First-principles data

At the HSE03 level, La₃Bi₂Se(101̄0) (P3̄m1) (15.7 Å slab) (remark: doubtful: it includes the strain energy of another functional's geometry) shows a surface energy of 1.2 J/m2. According to DFT-LDA, neutral interstitial Li in FrKCl₂ (R3̄m) (28-site supercell) (remark: doubtful: the moment doesn't fit the electron count, so bands are partly filled on this k-mesh) has a calculated widest gap near the Fermi level of 3.807 eV and a calculated gap between filled and empty levels of 0.000 eV. According to MACE-MPA-0 (machine-learned potential), NaMg₂AlSe₃S (Cm) has a formation energy of -1.2 eV/atom. According to GGA-PBEsol, Sn substituting for Sc in BaScO₃ (Pm3̄m) (sublattice concentration 1/8) has a density of states within about 0.4 eV of the Fermi level of 0.901 states/eV per atom. At the HSE level, Sn substituting for Si (site 3 of 5) in Ge2Si5C5 (P3m1) (1 in 20) shows a substitution energy of 0.8 eV. At the r2SCAN+D3(BJ)-ATM level, the (010) surface plane of YAlO₃ (yttrium monoaluminate) (Pmc2₁) (11.3 Å slab) shows a calculated smallest direct gap of 4.371 eV. According to r2SCAN+SOC, a neutral Si-site vacancy in IrRhCuSi (F4̄3m) (32-site supercell) (remark: doubtful: the average over energy may be far from the value at the Fermi level itself, and can even change the other way) has a density of states within about 0.4 eV of the Fermi level of 0.662 states/eV per atom. At the DFT-LDA level, Br substituting for Se in a sheet of PtTa₂S₄Se₂ (sublattice concentration 1/10) shows a density of states within about 0.4 eV of the Fermi level of 0.151 states/eV per atom. According to vdW-DF-cx, Ir substituting for W in hP12-WB2 (P63/mmc) (1 in 16) (remark: doubtful: it includes the strain energy of another functional's geometry) has a substitution energy of 1.8 eV. According to WC, a neutral S-site vacancy (site 1 of 3) in Ba₂SiS₄ (barium orthothiosilicate) (P2₁/m) (28 atoms per supercell, pure elements as reference) (remark: doubtful: it includes the strain energy of another functional's geometry) has a formation energy of 2.9 eV. According to HSE, neutral interstitial Cu in Cd₃Hg₃S₂Te₄ (Pm) (24 atoms per supercell, pure elements as reference) (remark: doubtful: it includes the strain energy of another functional's geometry) has a formation energy of 1.1 eV. According to r2SCAN+rVV10, N substituting for O (site 3 of 6) in Sc₂ZnVO₆ (P1) (sublattice concentration 1/18) (remark: doubtful: it includes the strain energy of another functional's geometry) has a substitution energy of 3.7 eV. According to r²SCAN, Al substituting for Ga in Ba₂PtPdGa₆ (R3̄m) (sublattice concentration 1/18) has a lattice constant a of 6.588 Å, a lattice constant c of 17.90 Å, a mean distance from the doped site to its 6 nearest neighbours of 2.652 Å and a change in volume per atom of -0.035 %. At the rVV10 level, I substituting for Te in Ge4S2SeTe (Cc) (1 in 4) shows a calculated widest gap near the Fermi level of 0.776 eV and a calculated gap between filled and empty levels of 0.000 eV. At the PET-OMAD-S (machine-learned potential) level, TaVPt₆ (Pmm2) shows an energy of mixing from VPt3 and TaPt3 in the Pmmn structure of 4.638 meV/atom. According to HISS, Zr3InB (Pm-3m) has a density of states within about 0.4 eV of the Fermi level of 0.399 states/eV per atom, a shear modulus (Hill average) of 98.69 GPa, a Young's modulus (Hill average) of 235.8 GPa, an elastic constant C11 of 296.1 GPa, an elastic constant C12 of 44.87 GPa and an elastic constant C44 of 83.93 GPa. At the DFT-LDA level, a neutral Te-site vacancy (site 5 of 6) in ordered W₀.₂₅Mo₀.₇₅S₀.₅Te₁.₅ (Cm) (24 atoms per supercell, pure elements as reference) (remark: doubtful: it includes the strain energy of another functional's geometry) shows a formation energy of 3.2 eV. According to rVV10, W substituting for Ta (site 1 of 2) in 4Hc-TaSe2 (P63mc) (1 in 12) has a substitution energy of 0.9 eV. According to r2SCAN+rVV10, Fe substituting for Ge in Heusler MnCo₂Ge (sublattice concentration 1/8) has a density of states within about 0.4 eV of the Fermi level of 0.389 states/eV per atom, a spin polarisation near the Fermi level of 55.31 %, a net spin moment of the cell of 44.04 μB and a largest spin moment on one atom of 3.228 μB. According to r2SCAN+rVV10, Cu substituting for Ag in Au₅Ag (P4/mmm) (sublattice concentration 1/4) has a substitution energy of 0.3 eV. At the GGA-PBEsol level, a neutral Mo-on-Te antisite defect (3-fold site) in BaMo₆Te₈ (R3̄) (30 atoms per supercell, pure elements as reference) shows a formation energy of 3.9 eV. According to MACE-MPA-0 (machine-learned potential), In substituting for Ti in AlB2-type titanium diboride (sublattice concentration 1/8) has a substitution energy of 6.6 eV. At the r²SCAN level, a neutral N vacancy (site 1 of 3) in TaMo3CN3 (P3m1) (32-atom cell) shows a density of states within about 0.4 eV of the Fermi level of 0.325 states/eV per atom. At the optB88-vdW level, neutral interstitial B in Ir₇In (Fm3̄m) (32-site supercell) shows a density of states within about 0.4 eV of the Fermi level of 0.805 states/eV per atom.